bare Cu(111) surface, Ge atom (bonded to 3 Cu of the surface) of reacted GeI4 (split into GeI (on Cu) and 3 × I (on Cu)), adsorption density 1.14 nm⁻² by RPBE ΔSCF on r2SCAN+rVV10 geometries (remark: not checked against measurements; a 3p hole stands in for the 3d one; other products may be lower) -> E_B(Ge 3d5/2) + Φ(adsorbate-free surface) − E_B(Ge 3d5/2 of Ge bonded to 4 I in gas-phase GeI4) -4.31 eV